{"formula": "Ga2Ti2O7", "sg": "#14", "case": "Zn at the Ga position, 1 in 8", "xc": "hybrid DFT (HSE06)", "lattice constant a [Å]": 5.197, "lattice constant b [Å]": 9.830, "lattice constant c [Å]": 5.467, "mean distance from the doped site to its 5 nearest neighbours [Å]": 2.051, "change in volume per atom [%]": -1.003}
{"formula": "chalcopyrite AgAlSe2", "sg": "I-42d", "xc": "hybrid DFT (HSE06)", "calculated band gap [eV]": 2.32, "lab value": "band gap = 2.55 eV (chalcopyrite)"}
{"formula": "hexagonal Ti5Si3", "case": "Ni at the Ti position (15-fold site), 1 in 20", "xc": "HSE12s", "density of states within about 0.4 eV of the Fermi level [states/eV per atom]": 0.484}
{"formula": "Hf5In", "sg": "#189", "xc": "DFT (r2SCAN)", "density of states within about 0.4 eV of the Fermi level [states/eV per atom]": 0.728}
{"formula": "B2 PdAl", "sg": "Pm-3m", "case": "Ge substituting for Al, 1 in 16", "xc": "hybrid DFT (HSE06)", "density of states within about 0.4 eV of the Fermi level [states/eV per atom]": 0.282}
{"formula": "Y4N3", "sg": "#166", "case": "(11-20) slab, 6.9 Å film", "xc": "DFT-PBEsol", "density of states within about 0.2 eV of the Fermi level [states/eV per atom]": 0.733}
{"formula": "BaSrRh6Zn4", "sg": "#191", "xc": "DFT-PBEsol", "bulk modulus [GPa]": 128}
{"formula": "WPd6Zn", "sg": "#123", "case": "neutral Zn vacancy defect, 32-atom cell", "xc": "DFT (r2SCAN)", "mean outward shift of the defect site's first shell of neighbours [Å]": 0.003, "largest shift of a host atom [Å]": 0.053}
{"formula": "RhCu5", "sg": "#12", "xc": "DFT-PBEsol", "elastic Debye temperature [K]": 360.1}
{"formula": "MgCd2STe2", "sg": "#8", "case": "(010) slab, 8.8 Å film", "xc": "HISS+SOC", "electron affinity [eV]": 3.43}
{"formula": "La2Ru2Ga2C", "case": "(100) film, about 13 Å thick (on the ordered crystal's own axes), with Si for the outermost Ga", "xc": "HSE12s+SOC", "calculated band gap [eV]": 0.00}
{"formula": "SrLaAu3", "sg": "Cmcm", "xc": "PET-MAD-S 1.6 (machine-learned potential)", "shear modulus (Hill average) [GPa]": 19.69, "Young's modulus (Hill average) [GPa]": 52.92, "Poisson's ratio (Hill average)": 0.344, "longitudinal speed of sound in a polycrystal [km/s]": 2.859, "transverse speed of sound in a polycrystal [km/s]": 1.394, "elastic Debye temperature [K]": 155.8}